Calculated properties

At the r2SCAN+rVV10 level, amorphous Hf64Si36 oxide (remark: a learned potential made the glass) shows a Cahill-Pohl minimum thermal conductivity at 300 K of 0.90 W/(m K), a Cahill-Pohl minimum thermal conductivity at high temperature of 0.98 W/(m K), a longitudinal speed of sound of 4.48 km/s and a transverse speed of sound of 2.55 km/s.

According to r2SCAN+rVV10, non-crystalline (ZnO)0.702(SiO2)0.234(Ga2O3)0.064 (remark: a learned potential made the glass) has a Cahill-Pohl minimum thermal conductivity at 300 K of 0.99 W/(m K), a Cahill-Pohl minimum thermal conductivity at high temperature of 1.1 W/(m K), a longitudinal speed of sound of 5.35 km/s and a transverse speed of sound of 2.70 km/s.

According to r2SCAN+rVV10, non-crystalline ZrO2–TiO2 (81 mol% ZrO2, 19 mol% TiO2) (remark: a learned potential made the glass) has a Cahill-Pohl minimum thermal conductivity at 300 K of 1.1 W/(m K), a Cahill-Pohl minimum thermal conductivity at high temperature of 1.3 W/(m K), a longitudinal speed of sound of 5.94 km/s and a transverse speed of sound of 3.09 km/s.

According to r2SCAN+rVV10, non-crystalline (In2O3)0.393(GeO2)0.326(ZnO)0.193(Al2O3)0.089 (remark: a learned potential made the glass) has a Cahill-Pohl minimum thermal conductivity at 300 K of 0.92 W/(m K), a Cahill-Pohl minimum thermal conductivity at high temperature of 1.0 W/(m K), a longitudinal speed of sound of 5.05 km/s and a transverse speed of sound of 2.56 km/s.

According to r2SCAN+rVV10, amorphous Sn56Si30Al14 oxide (remark: a learned potential made the glass) has a Cahill-Pohl minimum thermal conductivity at 300 K of 1.0 W/(m K), a Cahill-Pohl minimum thermal conductivity at high temperature of 1.1 W/(m K), a longitudinal speed of sound of 5.31 km/s and a transverse speed of sound of 2.91 km/s.

According to r2SCAN+rVV10, non-crystalline (Ta2O5)0.373(Lu2O3)0.214(HfO2)0.413 (remark: a learned potential made the glass) has a Cahill-Pohl minimum thermal conductivity at 300 K of 0.79 W/(m K), a Cahill-Pohl minimum thermal conductivity at high temperature of 0.85 W/(m K), a longitudinal speed of sound of 4.13 km/s and a transverse speed of sound of 2.23 km/s.

At the r2SCAN+rVV10 level, non-crystalline Ge5Te62Se33 (at.%) (remark: a learned potential made the glass; its conductivities tend to be high) shows a Cahill-Pohl minimum thermal conductivity at 300 K of 0.24 W/(m K), a Cahill-Pohl minimum thermal conductivity at high temperature of 0.24 W/(m K), a longitudinal speed of sound of 2.17 km/s and a transverse speed of sound of 1.16 km/s.

According to r2SCAN+rVV10, non-crystalline (SiO2)0.671(La2O3)0.22(MgO)0.11 (remark: a learned potential made the glass) has a Cahill-Pohl minimum thermal conductivity at 300 K of 0.88 W/(m K), a Cahill-Pohl minimum thermal conductivity at high temperature of 0.98 W/(m K), a longitudinal speed of sound of 5.04 km/s and a transverse speed of sound of 2.61 km/s.

At the r2SCAN+rVV10 level, non-crystalline Zr0.7La0.3O1.35N0.34 (remark: a learned potential made the glass) shows a Cahill-Pohl minimum thermal conductivity at 300 K of 0.93 W/(m K), a Cahill-Pohl minimum thermal conductivity at high temperature of 1.0 W/(m K), a longitudinal speed of sound of 5.42 km/s and a transverse speed of sound of 2.78 km/s.

According to r2SCAN+rVV10, non-crystalline (Ta2O5)0.67(La2O3)0.33 (remark: a learned potential made the glass) has a Cahill-Pohl minimum thermal conductivity at 300 K of 0.70 W/(m K), a Cahill-Pohl minimum thermal conductivity at high temperature of 0.75 W/(m K), a longitudinal speed of sound of 3.96 km/s and a transverse speed of sound of 2.04 km/s.

At the r2SCAN+rVV10 level, non-crystalline B77C12Si6N5 (1.938 g/cm3) (remark: a learned potential made the glass) shows a Cahill-Pohl minimum thermal conductivity at 300 K of 1.7 W/(m K), a Cahill-Pohl minimum thermal conductivity at high temperature of 2.8 W/(m K), a longitudinal speed of sound of 10.6 km/s and a transverse speed of sound of 6.64 km/s.

At the r2SCAN+rVV10 level, amorphous La60Zr40 oxynitride with 10% N (remark: a learned potential made the glass) shows a Cahill-Pohl minimum thermal conductivity at 300 K of 0.80 W/(m K), a Cahill-Pohl minimum thermal conductivity at high temperature of 0.88 W/(m K), a longitudinal speed of sound of 4.85 km/s and a transverse speed of sound of 2.47 km/s.

According to r2SCAN+rVV10, non-crystalline (ZnO)0.69(WO3)0.19(GeO2)0.12 (remark: a learned potential made the glass) has a Cahill-Pohl minimum thermal conductivity at 300 K of 0.79 W/(m K), a Cahill-Pohl minimum thermal conductivity at high temperature of 0.86 W/(m K), a longitudinal speed of sound of 4.20 km/s and a transverse speed of sound of 2.14 km/s.

At the r2SCAN+rVV10 level, non-crystalline (Nb2O5)0.439(SiO2)0.374(ZrO2)0.187 (remark: a learned potential made the glass; the cells have voids) shows a Cahill-Pohl minimum thermal conductivity at 300 K of 0.85 W/(m K), a Cahill-Pohl minimum thermal conductivity at high temperature of 0.94 W/(m K), a longitudinal speed of sound of 4.74 km/s and a transverse speed of sound of 2.68 km/s.

According to r2SCAN+rVV10, amorphous Hf84Zr16 oxide (remark: a learned potential made the glass) has a Cahill-Pohl minimum thermal conductivity at 300 K of 0.93 W/(m K), a Cahill-Pohl minimum thermal conductivity at high temperature of 1.0 W/(m K), a longitudinal speed of sound of 4.92 km/s and a transverse speed of sound of 2.52 km/s.

According to r2SCAN+rVV10, amorphous Al76Hf13Zr11 oxynitride with 37% N (remark: a learned potential made the glass) has a Cahill-Pohl minimum thermal conductivity at 300 K of 1.3 W/(m K), a Cahill-Pohl minimum thermal conductivity at high temperature of 1.6 W/(m K), a longitudinal speed of sound of 7.10 km/s and a transverse speed of sound of 3.87 km/s.

At the r2SCAN+rVV10 level, non-crystalline C42B33H25 (2.004 g/cm3) (remark: a learned potential made the glass) shows a Cahill-Pohl minimum thermal conductivity at 300 K of 1.9 W/(m K), a Cahill-Pohl minimum thermal conductivity at high temperature of 3.4 W/(m K), a longitudinal speed of sound of 10.7 km/s and a transverse speed of sound of 6.09 km/s.

According to r2SCAN+rVV10, non-crystalline As28Sb6Te52Se14 (at.%) (remark: a learned potential made the glass; its conductivities tend to be high) has a Cahill-Pohl minimum thermal conductivity at 300 K of 0.23 W/(m K), a Cahill-Pohl minimum thermal conductivity at high temperature of 0.24 W/(m K), a longitudinal speed of sound of 2.15 km/s and a transverse speed of sound of 1.13 km/s.

At the r2SCAN+rVV10 level, non-crystalline Al0.56Lu0.33Si0.11O0.62N0.62 (remark: a learned potential made the glass) shows a Cahill-Pohl minimum thermal conductivity at 300 K of 1.1 W/(m K), a Cahill-Pohl minimum thermal conductivity at high temperature of 1.3 W/(m K), a longitudinal speed of sound of 6.06 km/s and a transverse speed of sound of 3.32 km/s.

According to r2SCAN+rVV10, amorphous In88Sn12 oxide (remark: a learned potential made the glass) has a Cahill-Pohl minimum thermal conductivity at 300 K of 0.87 W/(m K), a Cahill-Pohl minimum thermal conductivity at high temperature of 0.97 W/(m K), a longitudinal speed of sound of 4.91 km/s and a transverse speed of sound of 2.44 km/s.

At the r2SCAN+rVV10 level, non-crystalline Si64C36 (2.618 g/cm3) (remark: a learned potential made the glass) shows a Cahill-Pohl minimum thermal conductivity at 300 K of 1.4 W/(m K), a Cahill-Pohl minimum thermal conductivity at high temperature of 1.9 W/(m K), a longitudinal speed of sound of 9.05 km/s and a transverse speed of sound of 5.64 km/s.

At the r2SCAN+rVV10 level, amorphous 82SiO$_2$·10GeO$_2$·8CaO (remark: a learned potential made the glass; the cells have voids) shows a Cahill-Pohl minimum thermal conductivity at 300 K of 0.98 W/(m K), a Cahill-Pohl minimum thermal conductivity at high temperature of 1.1 W/(m K), a longitudinal speed of sound of 5.43 km/s and a transverse speed of sound of 3.31 km/s.

At the r2SCAN+rVV10 level, non-crystalline Ge14As22Se64 (at.%) (remark: a learned potential made the glass; its conductivities tend to be high) shows a Cahill-Pohl minimum thermal conductivity at 300 K of 0.24 W/(m K), a Cahill-Pohl minimum thermal conductivity at high temperature of 0.25 W/(m K), a longitudinal speed of sound of 2.07 km/s and a transverse speed of sound of 1.12 km/s.

According to r2SCAN+rVV10, non-crystalline In15Ge23Sb24Te38 (at.%) (remark: a learned potential made the glass; its conductivities tend to be high) has a Cahill-Pohl minimum thermal conductivity at 300 K of 0.31 W/(m K), a Cahill-Pohl minimum thermal conductivity at high temperature of 0.31 W/(m K), a longitudinal speed of sound of 2.70 km/s and a transverse speed of sound of 1.47 km/s.